Simulation summary

crystal & case & functional & remark & result \\
\hline
non-crystalline HfO$_2$ layer over a non-crystalline InGaZn$_4$O$_7$ underlayer & O vacancy with added N (charge +1; 0.2 Å into the amorphous HfO2 from the interface; nearest its centre are N at 0.0 Å, O at 1.5 Å and Ga at 1.9 Å) in a stack & PBEsol on HSE06 geometries & atoms' shifts narrowly missed their lab check; one small model of the interface & initial-state Hf 4f binding-energy shift caused by the defect (one atom 3.5 Å from the defect's centre) 0.35 eV; initial-state O 1s binding-energy shift caused by the defect (one atom 3.5 Å from the defect's centre) 0.17 eV \\
monoclinic HfO2(001) on amorphous SiO2 & Y on Hf's site (charge +1; 1.0 Å into the monoclinic HfO2 from the interface; nearest its centre are Y at 0.0 Å, O at 2.1 Å and O at 2.2 Å) in a stack & PBEsol on HSE06 geometries & atoms' shifts narrowly missed their lab check; one small model of the interface & initial-state Hf 4f binding-energy shift caused by the defect (one atom 3.6 Å from the defect's centre, the 3rd highest in value of 3 sorts there) 0.19 eV; initial-state Hf 4f binding-energy shift caused by the defect (one atom 3.6 Å from the defect's centre, the 2nd highest in value of 3 sorts there) 0.31 eV; initial-state Hf 4f binding-energy shift caused by the defect (one atom 3.6 Å from the defect's centre, the highest in value of 3 sorts there) 0.91 eV; initial-state Hf 4f binding-energy shift caused by the defect (one atom 3.7 Å from the defect's centre) 0.13 eV \\
amorphous HfO$_2$ film on a monolayer of WS$_2$ & O vacancy (charge 0; 6.2 Å into the amorphous HfO2 from the interface; nearest its centre are Hf at 2.1 Å, Hf at 2.1 Å and O at 2.4 Å) in a stack & PBEsol on HSE06+D3(BJ) geometries & atoms' shifts narrowly missed their lab check; one small model of the interface & initial-state Hf 4f binding-energy shift caused by the defect (mean over 2 atoms 2.1 Å from the defect's centre) -0.05 eV; initial-state O 1s binding-energy shift caused by the defect (one atom 2.4 Å from the defect's centre) 0.15 eV; initial-state Hf 4f binding-energy shift caused by the defect (one atom 2.5 Å from the defect's centre) 0.03 eV; initial-state O 1s binding-energy shift caused by the defect (one atom 2.6 Å from the defect's centre) 0.08 eV; initial-state O 1s binding-energy shift caused by the defect (mean over 2 atoms 2.7 Å from the defect's centre) 0.11 eV; initial-state Hf 4f binding-energy shift caused by the defect (one atom 2.8 Å from the defect's centre) -0.06 eV \\